Simulation summary

Compound	Space group	Case	Theory	E_f [eV]
Sc4Ru3Pd	P4/mmm, No. 123	neutral Vac(Ru) (site 1 of 3), 32-atom cell, μi = μi(pure element)	DFT (PBEsol)	1.72